Computed values

* SrO (100)/CsS (010) heterojunction, fit 2: r2SCAN+rVV10 with HSE06 band edges valence offset (film less substrate) -1.06 eV, conduction offset (film less substrate) 1.01 eV
* PrOI (001)/LiF (100) heterojunction: r2SCAN+rVV10 with HSE06 band edges (remark: 4f levels left out) valence offset (film less substrate) 2.92 eV, conduction offset (film less substrate) -4.61 eV
* R-3m AgInO2(01-12) on R-3m AgScO2(01-12): r2SCAN+rVV10 with HSE06 band edges valence offset (film less substrate) 0.113 eV, conduction offset (film less substrate) -1.79 eV
* trigonal SiO2 (01-11)/InP (110) heterojunction: r2SCAN+rVV10 with HSE06 band edges valence offset (film less substrate) -3.42 eV, conduction offset (film less substrate) 3.07 eV
* Bi2O2Te (103)/CsICl2 (12-32) heterojunction: r2SCAN+rVV10 with HSE06 band edges valence offset (film less substrate) 2.57 eV, conduction offset (film less substrate) -0.432 eV
* hexagonal CdS (11-20)/hexagonal BN (0001) heterojunction: r2SCAN+rVV10 with HSE06 band edges valence offset (film less substrate) 0.258 eV, conduction offset (film less substrate) -3.07 eV
* Fm-3m SrS(100) on Pnnm FeAs2(010), fit 2: r2SCAN+rVV10 with HSE06 band edges valence offset (film less substrate) -0.123 eV, conduction offset (film less substrate) 1.97 eV
* P42/mnm MgF2(110) on Fm-3m Mg2Sn(110), fit 2: r2SCAN+rVV10 with HSE06 band edges valence offset (film less substrate) -7.63 eV, conduction offset (film less substrate) 1.96 eV
* BaSe (100)/BaS (100) heterojunction: r2SCAN+rVV10 with HSE06 band edges valence offset (film less substrate) 0.777 eV, conduction offset (film less substrate) 0.379 eV
* cubic CdSe (110)/Bi2O2Te (103) heterojunction: r2SCAN+rVV10 with HSE06 band edges valence offset (film less substrate) -0.749 eV, conduction offset (film less substrate) 0.440 eV
* Ba3P2O8 (0001)/Ba3As2O8 (0001) heterojunction: r2SCAN+rVV10 with HSE06 band edges valence offset (film less substrate) 0.224 eV, conduction offset (film less substrate) 1.01 eV
* K2O (111)/RbO (011) heterojunction, fit 2: r2SCAN+rVV10 with HSE06 band edges valence offset (film less substrate) 0.0434 eV, conduction offset (film less substrate) -0.240 eV
* I-42d SiO2(001) on P-421m BaS3(001): r2SCAN+rVV10 with HSE06 band edges valence offset (film less substrate) -3.78 eV, conduction offset (film less substrate) 1.60 eV
* NaBr (100)/orthorhombic BaTiO3 (100) heterojunction: r2SCAN+rVV10 with HSE06 band edges valence offset (film less substrate) 1.10 eV, conduction offset (film less substrate) 2.92 eV
* tetragonal ZrO2 (001)/CoAsS (010) heterojunction: r2SCAN+rVV10 with HSE06 band edges valence offset (film less substrate) -2.57 eV, conduction offset (film less substrate) 1.34 eV
* SrF2 (110)/KZnF3 (100) heterojunction, fit 3: r2SCAN+rVV10 with HSE06 band edges valence offset (film less substrate) -1.39 eV, conduction offset (film less substrate) 1.30 eV
* CaF2 (110)/orthorhombic BaTiO3 (010) heterojunction: r2SCAN+rVV10 with HSE06 band edges valence offset (film less substrate) -2.81 eV, conduction offset (film less substrate) 3.17 eV
* Fm-3m CaF2(110) on R-3m RbDyO2(10-14), fit 4: r2SCAN+rVV10 with HSE06 band edges (remark: 4f levels left out) valence offset (film less substrate) -3.32 eV, conduction offset (film less substrate) 1.14 eV
* MgTiO3 (0001)/rhombohedral Ga2O3 (0001) heterojunction: r2SCAN+rVV10 with HSE06 band edges valence offset (film less substrate) -0.754 eV, conduction offset (film less substrate) -0.122 eV
* LaOCl (001)/Pb2ZrTiO6 (110) [perovskite (100)] heterojunction: r2SCAN+rVV10 with HSE06 band edges valence offset (film less substrate) -2.70 eV
* cubic C (110)/SiC (110) [F-43m] heterojunction: r2SCAN+rVV10 with HSE06 band edges valence offset (film less substrate) 1.04 eV, conduction offset (film less substrate) 4.12 eV [experiment: C on SiC (4H): Schottky barrier for holes = 2.7 eV (graphite multilayer contact, solid state graphitization); C on SiC (6H): Schottky barrier for electrons = 0.3 eV (single crystal, (0001) face, n-type, contact is few-layer graphene of 5-6 monolayers, core-level photoelectron spectroscopy)]
* NaCl (100)/TlCl (100) heterojunction: r2SCAN+rVV10 with HSE06 band edges valence offset (film less substrate) -2.61 eV, conduction offset (film less substrate) 1.81 eV
* NaCl (100)/Ga2Se3 (010) heterojunction, fit 2: r2SCAN+rVV10 with HSE06 band edges valence offset (film less substrate) -2.80 eV, conduction offset (film less substrate) 1.83 eV
* CdSnP2 (101)/CdGeAs2 (101) heterojunction, fit 2: r2SCAN+rVV10 with HSE06 band edges valence offset (film less substrate) -0.468 eV, conduction offset (film less substrate) 0.277 eV
* AlGaN2 (100) [wurtzite (11-20)]/Zn2PN3 (100) heterojunction: r2SCAN+rVV10 with HSE06 band edges valence offset (film less substrate) 0.209 eV, conduction offset (film less substrate) 0.386 eV
* MgSe (100)/Bi2MoO6 (100) heterojunction: r2SCAN+rVV10 with HSE06 band edges valence offset (film less substrate) 1.91 eV, conduction offset (film less substrate) 1.40 eV
* HfS2 (0001)/Ca5P3O12F (0001) heterojunction: r2SCAN+rVV10 with HSE06 band edges valence offset (film less substrate) 0.627 eV, conduction offset (film less substrate) -5.07 eV
* RbF (100)/AgGaS2 (110) heterojunction: r2SCAN+rVV10 with HSE06 band edges valence offset (film less substrate) -1.94 eV, conduction offset (film less substrate) 3.53 eV
* KCl (110)/La2Hf2O7 (110) heterojunction: r2SCAN+rVV10 with HSE06 band edges valence offset (film less substrate) -0.473 eV, conduction offset (film less substrate) 0.216 eV
* CaSb2O6 (10-11)/SrSb2O6 (10-11) heterojunction: r2SCAN+rVV10 with HSE06 band edges valence offset (film less substrate) 0.0954 eV, conduction offset (film less substrate) 0.0443 eV
* ZnF2 (101)/Te2O5 (10-1) heterojunction, fit 4: r2SCAN+rVV10 with HSE06 band edges valence offset (film less substrate) -1.53 eV, conduction offset (film less substrate) 1.29 eV
* InP (110)/InVO4 (001) heterojunction: r2SCAN+rVV10 with HSE06 band edges valence offset (film less substrate) 2.16 eV, conduction offset (film less substrate) -1.11 eV